First-principles data

tetragonal Sc4Sb2O in I4/mmm
functional: r2SCAN
EFG tensor eigenvalue V_zz for Sb: 0.18 ×10²¹ V/m²
electric field gradient asymmetry η at the antimony nucleus: 0.00
magnitude of the Sb quadrupole coupling constant: 2.32 MHz
frequency of the uppermost Sb NQR line: 0.695 MHz
EFG tensor eigenvalue V_zz for O: 4.01 ×10²¹ V/m²
electric field gradient asymmetry η at the oxygen nucleus: 0.00

monoclinic ZrScS3 in P2_1/m
functional: r2SCAN
Drude plasma frequency: 2.50 eV
rms Fermi velocity ⟨v_F²⟩^(1/2): 2.94 ×10⁵ m/s
bulk resistivity × electron mean free path: 24.4 ×10⁻¹⁶ Ω m²
lowest plasma frequency ω_p: 1.13 eV
maximum plasma frequency: 3.61 eV
resistivity × MFP along the best axis: 12.5 ×10⁻¹⁶ Ω m²

orthorhombic PtSc3C in Imma
functional: r2SCAN
reflectivity (450 nm): 41 %
reflectivity (550 nm): 44 %
reflectivity (633 nm): 39 %
reflectivity (650 nm): 38 %

triclinic Mn2O3 in P-1
functional: r2SCAN+U
spacing between the uppermost valence band and the next one of like spin: 0.19 eV

orthorhombic WCaBa2N4 in Pbca
functional: HSE06
calculated E_g: 3.5 eV

rhombohedral Sc8As3Te4S in R-3m
functional: r2SCAN
ρ × λ (worst axis): 47.3 ×10⁻¹⁶ Ω m²

selenate jarosite KFe3Se2O14H6
functional: r2SCAN+U
magnetic polarization J: 0.21 T

HfCuAl2 in Cmcm
functional: r2SCAN
ρ × λ (worst axis): 19.0 ×10⁻¹⁶ Ω m²

LiSr3IrO6 in C2/c
functional: r2SCAN
mean Bader charge on lithium atoms: 0.91 e
mean Bader charge on strontium atoms: 1.59 e
mean Bader charge on iridium atoms: 1.93 e
mean Bader charge on oxygen atoms: -1.27 e

cubic AlRhNiTi in F-43m
functional: r2SCAN
shear modulus: 71.5 GPa
E-modulus: 191 GPa
Poisson ratio (ν): 0.34
density ρ: 7.34 g cm⁻³
bulk modulus (K): 195 GPa
universal anisotropy index A^U: 2.0

PbHgI2 in R3m
functional: r2SCAN+rVV10 shifted to the HSE06 gap
refractive index at 589 nm (E ⊥ c): 2.73
refractive index for 589 nm light polarised parallel to the c-axis: 2.88

Fe4Rh2GaSi in P-4m2
functional: r2SCAN
mean Bader charge on iron atoms: 0.30 e
mean Bader charge on rhodium atoms: -0.91 e
mean Bader charge on gallium atoms: 0.30 e
mean Bader charge on silicon atoms: 0.32 e

LaNiGa in P21/c
functional: r2SCAN
absorption cross section per unit volume of a small sphere in water from 400 to 700 nm: 15 μm²/μm³
absorption cross section per unit volume of a small sphere in water from 700 to 1350 nm: 5.6 μm²/μm³

orthorhombic SnGa3Sr4 in Pmm2
functional: r2SCAN
Sr 4d projected DOS at the Fermi level (states/eV per Sr atom): 0.49
Ga 4s projected DOS at the Fermi level (states/eV per Ga atom): 0.017
Ga 4p projected DOS at the Fermi level (states/eV per Ga atom): 0.71
Sn 5s projected DOS at the Fermi level (states/eV per Sn atom): 0.012
Sn 5p projected DOS at the Fermi level (states/eV per Sn atom): 0.23

tetragonal Zn2Tl2KF7 in I4/mmm
functional: r2SCAN
mean Bader charge on potassium atoms: 0.90 e
mean Bader charge on thallium atoms: 0.87 e
mean Bader charge on zinc atoms: 1.51 e
mean Bader charge on fluorine atoms: -0.81 e

cubic ordered Cd0.875Zn0.125Te in F-43m
functional: r2SCAN+rVV10
electron effective mass: 0.10 m₀

orthorhombic ordered CaIn0.5Al0.5 in Amm2
functional: r2SCAN
ε_1 at 633 nm: -7.4
ε_2 at 633 nm: 16

KMgBi in P4/nmm
functional: r2SCAN+rVV10
E_hull: 0.0 meV/atom
cohesion energy: 2.38 eV per atom
density ρ: 4.57 g cm⁻³
ΔH_f (incl. SOC): -0.599 eV per atom

Rh3CuZn2 in Cmmm
functional: r2SCAN
calculated E_g: 0.0 eV

hexagonal Ga2Co3Y in P6/mmm
functional: r2SCAN
absorption cross section per unit volume of a small sphere in water from 400 to 700 nm: 16 μm²/μm³
absorption cross section per unit volume of a small sphere in water from 700 to 1350 nm: 4.9 μm²/μm³

trigonal Mg8Y3Ca in P3m1
functional: r2SCAN
electron occupation of the 4d subshell per yttrium atom: 2.4
occupied Y 4d band center relative to the Fermi level: -1.11 eV

tetragonal CoMn2Si in I4/mmm
functional: r2SCAN
remark: metallic, and in good metals electrons carry most of the heat
bulk/shear modulus ratio: 1.60
longitudinal speed of sound: 6.48 km s⁻¹
v_t: 3.78 km s⁻¹
average sound velocity: 4.19 km s⁻¹
Debye temperature (Θ_D): 555 K
lower limit of lattice thermal conductivity: 1.5 W m-1 K-1

C7H9AuCl2N in C2/m
functional: r2SCAN+rVV10 shifted to the HSE06 gap
refractive index along the b axis at 589 nm: 1.69
refractive index at 589 nm for light polarized almost perpendicular to the bc plane: 2.06
refractive index (589 nm, 3° from c): 2.10

cubic AgNa3Br4 in Pm-3m
functional: r2SCAN+rVV10
electron occupation of the 4d subshell per silver atom: 9.9
Ag 4d-band center vs. VBM (occupied states): -2.44 eV
electron occupation of the 4p subshell per bromine atom: 5.7
Br 4p-band center vs. VBM (occupied states): -2.51 eV